| compound | symmetry | theory | differential Raman cross-section per unit volume of the most intense peak above 50 cm⁻¹ [10⁻⁹ per cm and steradian] | Raman efficiency summed over all non-longitudinal modes above 50 cm⁻¹ [10⁻⁹ per cm and steradian] | fraction of the total integrated Raman intensity in the strongest peak [%] |
|---|---|---|---|---|---|
| LiSmS2 | P63mc | perturbation theory for the Raman spectrum (PBEsol, on vdW-DF-cx's modes) | 863.4 | 1427.6 | 60 |